According to r2SCAN+D3(BJ), HfZrTi2Te8 (P2/m) ((1+1) SL) has a formation energy per atom of -0.91 eV per atom.

At the DFT-LDA level, ZrTaNbN (P4mm) ((1+1) SL) shows a near-Fermi-level density of states (DOS, window half-width ≈ 0.4 eV) of 0.749 states/eV per atom.

At the AM05 level, W3Sn (Pm-3n) shows a formation energy per atom of 0.32 eV per atom.

According to r²SCAN, Ta3Ti3Ge2 (R-3) ((2+2) SL) has a cell volume per atom of 16.5 Å3/atom.

At the GGA-PBEsol level, MoIr2Ga (P4/mmm) shows a cell volume per atom of 14.2 Å3/atom.

At the PET-MAD-S 1.6 (machine-learned potential) level, BeCu2SiSe4 (Amm2) shows a cell volume per atom of 19.8 Å3/atom.

At the GGA-PBEsol level, SrCaNi2Sn2Ge4 (Aem2) (2 + 2 superlattice) shows a formation energy per atom of -0.46 eV per atom.

According to HSE, W2Ag2CuAl3 (P4mm) has a cell volume per atom of 15.2 Å3/atom.

According to DFT-LDA, Ni3Li (Pm-3m) has a magnetic moment of 0.18 Bohr magnetons per atom.

At the GGA-PBEsol level, ZrTiSi2 (Pmmm) shows a calculated bandgap of 0.00 eV.

At the r²SCAN level, TaNbS4 (P-3m1) ((2+2) SL) shows a near-Fermi-level density of states (DOS, window half-width ≈ 0.4 eV) of 0.488 states/eV per atom.

According to PET-MAD-S 1.6 (machine-learned potential), TlInSb4 (P6/mmm) ((1+1) SL) has a formation energy per atom of 0.12 eV per atom.

According to mTASK, Mg2Ag2AsP (P4/nmm) ((2+2) SL) has a calculated bandgap of 0.42 eV.

According to DFT-LDA, BaSr3In4As2P2 (Cm) ((2+2) SL) (remark: doubtful) has a near-Fermi-level density of states (DOS, window half-width ≈ 0.4 eV) of 0.298 states/eV per atom.

According to rev-vdW-DF2, TiMoSe2Te2 (P3m1) has a cell volume per atom of 23.6 Å3/atom.

At the GGA-PBEsol level, LiLaCu2P2 (P-3m1) shows a near-Fermi-level density of states (DOS, window half-width ≈ 0.4 eV) of 0.114 states/eV per atom.